Within HSE06 + SOC, electrons in the conduction band of rhombohedral CoAuSe2 (R-3m, No. 166) is found to have a peak thermoelectric power factor per relaxation time at 300 K of 19 ×10¹⁰ W/(m K² s), a peak thermoelectric power factor per relaxation time at 600 K of 65 ×10¹⁰ W/(m K² s) and a peak thermoelectric power factor per relaxation time at 900 K of 120 ×10¹⁰ W/(m K² s).